Computed values

Within r²SCAN, interstitial H near the interface of SiO2 on 4H-SiC(11-20) (1.8 Å into the amorphous SiO2 from interface 1, bonded to 1 O at charge +1, bonded to 1 O at charge -1) (remark: one site in one model; a metastable level in HSE06; its rebonding leaves an atom further out short of a bond; the defect moves or rebonds away from this site; the H stays a proton, with its electrons on the stack's own atoms; its depth differs with its charge; the same calculation in HSE06 missed its lab check) is found to have a transition level above valence band of 4H-SiC (+1/0) of 1.67 eV.